trigonal RuWCN in P3m1 was studied in MS2, where its N(E) within ~0.2 eV of E$_{F}$ equals 0.455 states/eV per atom.